With r²SCAN, we obtain for an In atom (bonded to 5 O at 2.10 to 2.27 Å) in amorphous In-Ga-Zn oxide (In:Ga:Zn = 4:2:3) (defect-free, quenched sample 1) (remark: such values missed their lab check, which had only other elements; a learned potential made the glass) a quadrupole coupling C_Q of ¹¹⁵In of -155 MHz and a field-gradient asymmetry η of 0.32.

With LAK on r2SCAN geometries, we obtain for an In atom (bonded to 4 O; 2.61 Å from the defect) at interstitial H (charge +1; as a hydroxyl; nearest metals In at 2.4 Å, Zn at 2.5 Å, Zn at 2.6 Å, In at 2.6 Å and Ga at 2.7 Å) in non-crystalline InGaZnO4 (remark: such values missed their lab check, which had only other elements; a learned potential made the glass) a quadrupole coupling C_Q of ¹¹⁵In of -173 MHz.